Calculated properties

hybrid DFT (HSE06) gives SrCaNH (F-43m) a calculated band gap of 2.37 eV.

hybrid DFT (HSE06) predicts that ellisite (Tl3AsS3) has a calculated band gap of 1.72 eV.

r²SCAN, from the optical spectrum gives SrPdIn (Pnma) a plasma energy of the free electrons of 3.82 eV.

DFT (PBE) predicts that Ca2Se (R-3m) has a net moment of 0.00 μB/atom.

r²SCAN+rVV10 predicts that KCu2Te2 (I4/mmm) has a volume of 25.1 Å³/atom.

DFT (r2SCAN) gives Na3BeF5 (P4/ncc) a calculated least direct gap of 7.17 eV.

rev-vdW-DF2 gives BaSn2As2 (R-3m) a net moment of 0.00 μB/atom.

r²SCAN+rVV10 with independent particles and G0W0's gap, at long wavelengths gives Cs2Sn2O3 (I4/mmm) (gap: G0W0, wavelength: 589, thickness: 500) a long-wave refractive index by independent particles of 1.97 and a long-wave birefringence by independent particles of 0.008.

DFT (r2SCAN) gives Sr2SiS4 (P2_1) an electronic permittivity of 4.34, a lowest optical vibration at Γ of 53 cm⁻¹, a highest vibration at Γ, with the longitudinal shift of 571 cm⁻¹ and a mean frequency of the polar vibrations of 68 cm⁻¹.

r²SCAN+rVV10 gives KCdSn (P6_3/mmc) a share of sunlight that a flat surface absorbs of 57 %, a plasmonic quality −ε1/ε2 at 1550 nm of 0.59, a reflectance at 1550 nm of 71 %, a transmittance of daylight through a film 10 nm thick of 39 %, a contrast of the reflectance between polarisations at 1550 nm of 21 points and a ratio of the second-greatest to the greatest of the three principal plasma energies of 1.

DFT (r2SCAN) gives Nb3SnBP (R3m) a volume of 16.3 Å³/atom.

DFT (PBEsol) gives RhIrB2 (P-6m2) a resistivity at 300 K of a square wire 8 nm wide of 12.7 μΩ cm.

r²SCAN+D4 predicts that Th(CN2)2 (I4/mmm) has an energy of formation of -0.81 eV/atom.

DFT (r2SCAN) gives Zr2SnN (P6_3/mmc) a density of 7.57 g/cm³, an energy above competing phases of 48 meV/atom, a cohesive energy of 6.08 eV/atom and a states at Fermi level of 0.42 per eV per atom.

DD-r²SCANH with spin-orbit coupling predicts that RbBr3 (P4/mmm) has a calculated band gap of 2.77 eV.

DFT (PBE) predicts that CaIn5Sn2 (I4/mmm) has a density of 6.43 g/cm³, an energy above competing phases of 32 meV/atom, a cohesive energy of 2.63 eV/atom and a states at Fermi level of 0.57 per eV per atom.